First-principles data

GW (G0W0 from HSE06) run on C2H6Zn (P21/c) finished: computed minimum direct band gap = 7.251 eV
LMBJ run on Ba4Zn2PNAs2 (Pm), biaxially strained by -1% in the (001) plane finished: computed minimum direct band gap = 1.109 eV